Simulation summary

[rev-vdW-DF2] Co2Cu2Ni in #12 (remark: doubtful: it includes the strain energy of another functional's geometry): enthalpy of mixing ΔH_mix from the I4/m end members Co4Ni and Cu4Ni = 96.53 meV/atom